First-principles data

According to SOGGA, a sodium-for-titanium substitution in h-TiAl2 (1 in 12) has a near-Fermi-level density of states (DOS, window half-width ≈ 0.4 eV) of 0.506 states/eV per atom.

According to r2SCAN-L, a tin-for-indium substitution (site 2 of 4) in In4N3P [P3m1, #156] (1 in 16) has a near-Fermi-level density of states (DOS, window half-width ≈ 0.4 eV) of 0.092 states/eV per atom.